compound & space group & system & method & result \\
\hline
CuAgZnSiSTe₃ & P1 & - & HSE06 & theoretical band gap 1.16 eV \\
AlSiS & R-3m & - & LDA & theoretical band gap 0.78 eV \\
D022 MoNi₃ & - & - & PBEsol & formation energy -0.10 eV/atom \\
In₂Ga₂AsSbP₂ & Pm & under 2 GPa pressure & PET-OMAD-S (machine-learned potential) & lowest optical phonon at the zone centre (negative if imaginary) 38.45 cm⁻¹ \\